(001) rock-salt YN surface, 7.3 Å film | LAK | computed band gap 0.95 eV [measured: bulk YN (Fm-3m): band gap = 1.5 eV]
Sn$_{2}$Ge$_{2}$SeS$_{2}$Te [Pm, no. 6] | rev-vdW-DF2 | computed band gap 0.28 eV